r2SCAN gives a neutral Y vacancy defect (VY) in La3Y2Sn3 (P63/mcm) (vs. pure elements, 32 atoms/cell) a formation energy of 1.79 eV.
HSE06 predicts that the (10-10) surface plane of VRu3 (P63/mmc) (9.3-Å-thick slab) has a density of states within about 0.2 eV of the Fermi level of 0.757 states/eV per atom.
HSEsol predicts that the (110) surface of Y2CoZn (P4/mmm) (7.2 Å film) has a net magnetic moment of 0.20 μB/atom.
PET-MAD-S 1.6 (machine-learned potential) gives a neutral Ag vacancy defect (VAg) in AgCu3Al2 (P3m1) (vs. pure elements, 54 atoms/cell) a formation energy of 0.49 eV.
PBEsol gives Co replacing Ti (CoTi) in L12 TiPt3 (Pm-3m) (on 1 of 8 sublattice sites) a spin polarisation near the Fermi level of -23.70 %, a net spin moment of the cell of 2.901 μB and a largest spin moment on one atom of 2.100 μB.
HSE06 predicts that ScPd5As (P4/mmm) has a density of states within about 0.4 eV of the Fermi level of 0.184 states/eV per atom.
HSE03 predicts that the (001) surface of NaMoF6 (Fm-3m) (8.4 Å film) has a calculated band gap of 1.93 eV.
SG4 gives Al replacing Ge (AlGe) (4-fold site) in La2Ir4Ge3Si (C222) (on 1 of 9 sublattice sites) a density of states within about 0.4 eV of the Fermi level of 0.546 states/eV per atom.
DD-PBE0 gives a neutral H interstitial in RaHN (I4mm) (24-atom cell) a calculated gap between filled and empty levels of 1.134 eV, a net spin moment of the cell of 1 μB and a largest spin moment on one atom of 0.227 μB.
PBEsol gives the (100) surface plane of TaW5Mo (Fmm2) (7.9-Å-thick slab) a surface energy of 4.07 J/m2.
r2SCAN gives a neutral Te vacancy defect (VTe) (site 4 of 4) in In5GaTe4Se2 (P3m1) (36 atoms per supercell) a mean outward shift of the defect site's first shell of neighbours of -0.402 Å and a largest shift of a host atom of 1.102 Å.
HSE06 predicts that the (010) surface plane of Ba2PtAs2 (C2/m) (6.4-Å-thick slab) (remark: doubtful: it includes the strain energy of another functional's geometry) has a surface energy of 0.71 J/m2.